crystal	space group	system	theory	remark	ΔE with respect to the FM-initialized state [meV per V atom]
hexagonal cesium vanadium iodide CsVI₃	P6₃/mmc	without spin polarization	LDA	doubtful: it includes the strain energy of another functional's geometry	926.9
cubic SrVO₃	-	without spin polarization	PW91	doubtful: it includes the strain energy of another functional's geometry	13.91
tetragonal vanadium niobium oxide VNbO₄	P4̄2₁m	without spin polarization	AM05	doubtful: it includes the strain energy of another functional's geometry	229.5
rhombohedral vanadium indium oxide V₃InO₆	R3	without spin polarization	PBE	-	103.2
orthorhombic BaVO₂S	Pmm2	without spin polarization	PBEsol	-	72.94
trigonal yttrium scandium vanadium oxide YScV₂O₆	P3̄m1	without spin polarization	r2SCAN	doubtful: it includes the strain energy of another functional's geometry	683.1